DFT results

Within DFT (PBEsol), rhombohedral CoPt2Cu (R-3m) is found to have an atomic volume of 13.2 Å³/atom.

hexagonal CuCoSi (P-62m) was studied in DFT (PBEsol), where its atomic volume equals 11.3 Å³/atom.